{"formula": "Pb2ZrSnO6", "sg": "Amm2", "xc": "DFT (PBEsol)", "energy relative to the Pmm2 order [meV/atom]": -9.527}